1. GaAs, selenium dopant on an arsenic site, net charge +1 e: HSE06 d_Se–Ga (4 nearest Ga) 2.56 Å, stretching force constant between selenium and each of its 4 nearest gallium atoms 2.8 eV/Å²